DFT results

compound, system, method, remark, initial-state In 1s binding-energy shift (relative to its element's mean in the defect-free film) [eV], initial-state In 1s binding-energy shift (relative to the same atom without the defect) [eV]
low-density amorphous InGaZnO4 (5.53 g/cm³), "In atom (bonded to 6 O; 2.81 Å from the defect) at an O vacancy holding two H (charge +2; as one H on metal and a hydroxyl; the missing O was bonded to 2 In and 2 Zn; nearest metals In at 1.9 Å, In at 2.1 Å, Zn at 2.4 Å, Zn at 3.1 Å and Ga at 3.6 Å)", r2SCAN, "not checked against measurements; a learned potential made the glass; without the cell's charged background, about 0.2 eV higher per unit of positive charge; with the core hole its sign may differ", 0.27, 0.66
a-InGaZnO (In:Ga:Zn = 3:1:1), "In atom (bonded to 6 O; 2.58 Å from the defect) at interstitial H (charge -1; as a hydroxyl; nearest metals In at 2.6 Å, In at 2.6 Å, In at 3.2 Å, Ga at 3.3 Å and Zn at 3.7 Å)", r2SCAN, "not checked against measurements; a learned potential made the glass; metals trap two of the electrons, and in HSE06 such forms are almost never as stable as charge +1; without the cell's charged background, about 0.2 eV higher per unit of positive charge; with the core hole its sign may differ", 0.34, 0.30
amorphous In-Ga oxide (In:Ga = 3:1), "In atom (bonded to 5 O; 3.48 Å from the defect) at an O vacancy holding one H (charge -1; as H on metal; the missing O was bonded to 2 In and 2 Ga; nearest metals Ga at 2.0 Å, In at 2.2 Å, In at 2.4 Å, Ga at 2.5 Å and Ga at 3.3 Å)", r2SCAN, "not checked against measurements; a learned potential made the glass; it may ionize in a larger cell; metals trap two of the electrons, and in HSE06 such forms are almost never as stable as charge +1; includes a lasting rearrangement of the glass; without the cell's charged background, about 0.2 eV higher per unit of positive charge; with the core hole its sign may differ", -0.08, 0.01
a-InGaZnO (In:Ga:Zn = 2:2:1), "In atom (bonded to 5 O; 3.08 Å from the defect) at interstitial H (charge -1; as a hydroxyl; nearest metals Ga at 2.7 Å, Zn at 2.7 Å, In at 2.9 Å, In at 2.9 Å and In at 3.1 Å)", r2SCAN, "not checked against measurements; a learned potential made the glass; metals trap two of the electrons, and in HSE06 such forms are almost never as stable as charge +1; without the cell's charged background, about 0.2 eV higher per unit of positive charge; with the core hole its sign may differ", -0.20, 0.14
a-InGaZnO (In:Ga:Zn = 5:1:3), "In atom (bonded to 5 O; 3.27 Å from the defect) at interstitial H (charge +1; as a hydroxyl; nearest metals Zn at 2.6 Å, In at 2.8 Å, Zn at 2.8 Å, In at 2.9 Å and Ga at 3.0 Å)", r2SCAN, "not checked against measurements; a learned potential made the glass; includes a lasting rearrangement of the glass; without the cell's charged background, about 0.2 eV higher per unit of positive charge; with the core hole its sign may differ", -0.14, 0.09
non-crystalline In-Zn oxide of metal composition In:Zn = 5:1, "In atom (bonded to 6 O; 3.20 Å from the defect) at an O vacancy holding two H (charge +2; as one H on metal and a hydroxyl; the missing O was bonded to 4 In and 1 Zn; nearest metals Zn at 2.0 Å, In at 2.3 Å, In at 2.6 Å, In at 2.7 Å and In at 2.8 Å)", r2SCAN, "not checked against measurements; a learned potential made the glass; without the cell's charged background, about 0.2 eV higher per unit of positive charge; with the core hole its sign may differ", 0.19, -0.12
amorphous In-Zn oxide (In:Zn = 2:1), "In atom (bonded to 6 O; 2.80 Å from the defect) at interstitial H (charge +1; as a hydroxyl; nearest metals Zn at 2.3 Å, In at 2.6 Å, In at 2.7 Å, In at 2.8 Å and In at 2.8 Å)", r2SCAN, "not checked against measurements; a learned potential made the glass; without the cell's charged background, about 0.2 eV higher per unit of positive charge; with the core hole its sign may differ", -0.27, 0.13
a-InGaZnO (In:Ga:Zn = 4:1:1), "In atom (bonded to 5 O; to 6 O without the defect; 3.97 Å from the defect) (the higher in shift of 2 such) at an O vacancy (charge +2; the missing O was bonded to 2 In and 2 Ga; nearest metals Ga at 2.2 Å, In at 2.3 Å, In at 2.5 Å, Ga at 2.8 Å and Zn at 3.3 Å)", r2SCAN, "not checked against measurements; a learned potential made the glass; includes a lasting rearrangement of the glass; without the cell's charged background, about 0.2 eV higher per unit of positive charge; with the core hole its sign may differ", 0.15, 0.23
a-InGaZnO (In:Ga:Zn = 4:2:3), "In atom (bonded to 5 O; 3.70 Å from the defect) at an O vacancy holding one H (charge +1; as H on metal; the missing O was bonded to 1 In, 1 Ga and 2 Zn; nearest metals Zn at 1.9 Å, Zn at 2.0 Å, Ga at 2.9 Å, Ga at 3.0 Å and In at 3.7 Å)", r2SCAN, "not checked against measurements; a learned potential made the glass; includes a lasting rearrangement of the glass; without the cell's charged background, about 0.2 eV higher per unit of positive charge; with the core hole its sign may differ", 0.20, 0.03
amorphous In-Ga-Zn oxide (In:Ga:Zn = 3:1:2), "In atom (with a share of the trapped electrons; neighbours O at 2.13, 2.16, 2.23 and 2.34 Å; nearest metal Ga at 2.55 Å; 1.88 Å from the defect) at an O vacancy (charge 0; the missing O was bonded to 1 In, 1 Ga and 2 Zn; nearest metals Ga at 1.7 Å, In at 1.9 Å, Zn at 2.4 Å, Zn at 2.9 Å and Zn at 2.9 Å)", r2SCAN, not checked against measurements; a learned potential made the glass; includes a lasting rearrangement of the glass; with the core hole its sign may differ, 0.45, 0.30
non-crystalline In-Zn oxide of metal composition In:Zn = 1:1, "In atom (with a share of the trapped electrons; neighbours O at 2.25, 2.26, 2.31, 2.33 and 2.50 Å; nearest metal Zn at 3.04 Å; 2.6 Å from the defect) at interstitial H (charge -1; as a hydroxyl; nearest metals In at 2.6 Å, Zn at 2.6 Å, In at 2.6 Å, Zn at 2.7 Å and In at 2.9 Å)", r2SCAN, "not checked against measurements; a learned potential made the glass; it may ionize in a larger cell; metals trap two of the electrons, and in HSE06 such forms are almost never as stable as charge +1; without the cell's charged background, about 0.2 eV higher per unit of positive charge; with the core hole its sign may differ", 0.42, 0.30
a-InGaZnO (In:Ga:Zn = 2:1:2), "In atom (bonded to 5 O; to 6 O without the defect; 2.40 Å from the defect) at an O vacancy (charge 0; the missing O was bonded to 3 In and 1 Ga; nearest metals Ga at 1.8 Å, In at 2.0 Å, In at 2.4 Å, In at 2.5 Å and Ga at 3.5 Å)", r2SCAN, not checked against measurements; a learned potential made the glass; with the core hole its sign may differ, -0.03, 0.48
a-InGaZnO (In:Ga:Zn = 1:1:2), "In atom (neighbours O at 2.09, 2.12, 2.14 and 2.20 Å; H at 1.85 Å; nearest metal Zn at 2.97 Å; 1.85 Å from the defect) at an O vacancy holding one H (charge +1; as H on metal; the missing O was bonded to 1 In, 1 Ga and 2 Zn; nearest metals Zn at 1.6 Å, In at 2.0 Å, Ga at 2.5 Å, Zn at 3.1 Å and Zn at 3.3 Å)", r2SCAN, "not checked against measurements; a learned potential made the glass; includes a lasting rearrangement of the glass; without the cell's charged background, about 0.2 eV higher per unit of positive charge; with the core hole its sign may differ", 0.12, 0.20
non-crystalline In-Ga oxide of metal composition In:Ga = 2:1, "In atom (bonded to 5 O; 2.88 Å from the defect) at interstitial H (charge +1; as a hydroxyl; nearest metals In at 2.6 Å, In at 2.6 Å, In at 2.9 Å, In at 3.2 Å and Ga at 3.4 Å)", r2SCAN, "not checked against measurements; a learned potential made the glass; without the cell's charged background, about 0.2 eV higher per unit of positive charge; with the core hole its sign may differ", 0.68, 0.23
non-crystalline In-Zn oxide of metal composition In:Zn = 1:3, "In atom (with a share of the trapped electrons; neighbours O at 2.16, 2.20, 2.27, 2.36 and 2.44 Å; nearest metal Zn at 3.07 Å; 1.9 Å from the defect) at an O vacancy (charge 0; the missing O was bonded to 2 In and 1 Zn; nearest metals Zn at 1.6 Å, In at 1.9 Å, In at 2.3 Å, Zn at 2.7 Å and Zn at 3.1 Å)", r2SCAN, not checked against measurements; a learned potential made the glass; it may ionize in a larger cell; with the core hole its sign may differ, 0.27, 0.41
a-InGaZnO (In:Ga:Zn = 5:1:6), "In atom (bonded to 6 O; 2.66 Å from the defect) at interstitial H (charge +1; as a hydroxyl; nearest metals Zn at 2.2 Å, Zn at 2.5 Å, In at 2.6 Å, In at 2.7 Å and Ga at 2.9 Å)", r2SCAN, "not checked against measurements; a learned potential made the glass; without the cell's charged background, about 0.2 eV higher per unit of positive charge; with the core hole its sign may differ", -0.25, 0.34
a-InGaZnO (In:Ga:Zn = 1:3:2), "In atom (bonded to 6 O; 3.14 Å from the defect) at an O vacancy holding two H (charge +2; as one H on metal and a hydroxyl; the missing O was bonded to 1 Ga and 3 Zn; nearest metals Ga at 1.7 Å, Zn at 2.1 Å, Zn at 2.2 Å, Zn at 2.7 Å and Ga at 3.0 Å)", r2SCAN, "not checked against measurements; a learned potential made the glass; includes a lasting rearrangement of the glass; without the cell's charged background, about 0.2 eV higher per unit of positive charge; with the core hole its sign may differ", 0.28, 0.20
a-InGaZnO (In:Ga:Zn = 2:1:1), "In atom (bonded to 6 O; 3.79 Å from the defect) at an O vacancy (charge 0; the missing O was bonded to 1 In and 2 Ga; nearest metals Ga at 1.6 Å, Ga at 1.6 Å, In at 2.1 Å, Zn at 3.2 Å and In at 3.2 Å)", r2SCAN, not checked against measurements; a learned potential made the glass; with the core hole its sign may differ, -0.18, -0.07
a-InGaZnO (In:Ga:Zn = 2:1:3), "In atom (bonded to 5 O and 1 H; to 6 O without the defect; 1.88 Å from the defect) at an O vacancy holding two H (charge +2; as one H on metal and a hydroxyl; the missing O was bonded to 1 In and 3 Zn; nearest metals Zn at 1.7 Å, Zn at 2.2 Å, Zn at 2.2 Å, In at 2.5 Å and Zn at 3.0 Å)", r2SCAN, "not checked against measurements; a learned potential made the glass; without the cell's charged background, about 0.2 eV higher per unit of positive charge; with the core hole its sign may differ", 0.28, 0.02
amorphous In2O3, "In atom (bonded to 6 O; to 5 O without the defect; 3.74 Å from the defect) at interstitial H (charge +1; as a hydroxyl; nearest metals In at 2.5 Å, In at 2.6 Å, In at 2.7 Å, In at 2.7 Å and In at 2.7 Å)", r2SCAN, "not checked against measurements; a learned potential made the glass; without the cell's charged background, about 0.2 eV higher per unit of positive charge; with the core hole its sign may differ", 0.11, 0.03
a-InGaZnO (In:Ga:Zn = 2:3:1), "In atom (bonded to 5 O; 3.97 Å from the defect) at an O vacancy holding one H (charge +1; as H on metal; the missing O was bonded to 2 In, 1 Ga and 1 Zn; nearest metals Ga at 1.8 Å, In at 2.1 Å, Zn at 2.5 Å, In at 2.5 Å and In at 3.6 Å)", r2SCAN, "not checked against measurements; a learned potential made the glass; without the cell's charged background, about 0.2 eV higher per unit of positive charge; with the core hole its sign may differ", 0.29, 0.09